Computed values

At the r2SCAN-D4/SMD//B3LYP-D4 with 12 explicit outer waters level, C₉H₇NO(aq) ⇌ H⁺(aq) + C₉H₆NO⁻(aq) (ligand, in any protonation state: 8-hydroxyquinolinate) (remark: the method's mean absolute error on like measurements is 2.0 log units) shows a pKa at 25 °C of 4.9.
At the PBEsol on HSE06 geometries level, the V_{Si}–V_{C} complex in 4H-SiC (4H polytype, charge +1, spin 3/2, on the hexagonal site of C and the hexagonal site of Si, about C3v symmetry, nucleus: C with 3 Si at 1.84 to 1.85 Å, with the most spin, mean of 3 alike) (remark: a state with opposed spins is lower; not HSE06's ground state; not a gapped ground state in this method) shows an isotropic ¹³C hyperfine coupling a of 28.1 MHz, an axial ¹³C hyperfine coupling b (A∥ = a + 2b) of 18.8 MHz and a net spin on the atom (in its Voronoi cell) of 0.683 electrons.
According to ωB97M-V//ωB97X-D3(BJ), gaseous SiCl2(PH3) (name: dichloro(phosphine)silicon) has a Si 3s share of the orbital emptied by vertical ionization of 31 %, a Cl 3p share of the orbital emptied by vertical ionization of 28 %, a Si 3p share of the orbital emptied by vertical ionization of 28 %, a P 3p share of the orbital emptied by vertical ionization of 6 % and a root-mean-square radius of the orbital emptied by vertical ionization of 2.0 Å.
According to r²SCAN, an O atom (bonded to 3 In; 2.62 Å from the defect) at an O vacancy (charge +2; the missing O was bonded to 4 In; nearest metals In at 2.2 Å, In at 2.3 Å, In at 2.3 Å, In at 2.7 Å and In at 3.6 Å) in am-In₂O₃ (remark: not checked against measurements; a learned potential made the glass; includes a lasting rearrangement of the glass; without the cell's charged background, about 0.2 eV higher per unit of positive charge; with the core hole its sign may differ) has an initial-state O 1s binding-energy shift (relative to its element's mean in the defect-free film) of 0.03 eV and an initial-state O 1s binding-energy shift (relative to the same atom without the defect) of 0.13 eV.